First-principles data

Ni6PdFe (space group P-6m2, No. 187), Co_Ni (site 1 of 2), 1 in 18; r²SCAN; unit cell dimension a 5.048 angstrom; c 4.108 angstrom; average distance from the dopant site to its 12 nearest neighbors 2.514 angstrom; ΔV/V (per-atom volumes) 0.076 %
TiBaO3 (space group C222_1, No. 20), Fe_Ti (site 1 of 2), 1 in 6; GGA-PBEsol; unit cell dimension a 5.657 angstrom; unit-cell parameter b 9.785 angstrom; c 13.77 angstrom; average distance from the dopant site to its 6 nearest neighbors 1.911 angstrom; ΔV/V (per-atom volumes) -2.447 %